TiV2Si6 in C222, (001) surface, 6.4 Å film by SevenNet-l3i5 (machine-learned potential) => surface formation energy 2.06 J m-2
tetragonal Zn2AgPd in P4/mmm, No. 123, (110) face, film thickness 4.0 Å by PBEsol => computed E_gap 0.00 eV
tetragonal Cu4NiIr in P4/mmm, No. 123, (110) face, film thickness 9.2 Å by r2SCAN => work function φ 4.99 eV
MoRhP in Pnma, neutral P-on-Rh antisite, 24-atom cell by HSE06 => D(E) averaged from about 0.4 eV below to about 0.4 eV above E_F 0.362 states/eV per atom